DFT results

Compound & Space group & Case & Functional & Remark & Result \\
\hline
cubic MgTaRuCo & F$\bar{4}$3m, #216 & neutral Co-on-Mg antisite defect, 32-atom simulation cell, with respect to the elemental phases & rVV10 & doubtful: it includes the strain energy of another functional's geometry & defect formation energy 0.9 eV \\
TiNbWAl & F-43m & (110) surface, 11.2 Å film & LDA & doubtful: it includes the strain energy of another functional's geometry & surface energy 2.6 J/m2 \\
monoclinic La$_{2}$H$_{4}$BrCl & P2/m, #10 & - & r²SCAN+D3(BJ) & - & volume 18 Å³/atom \\
TiTaMoRu & F-43m & Sc substituting for Ta, 1 in 8 & PET-OMat-S (machine-learned potential) & - & substitution energy 0.9 eV \\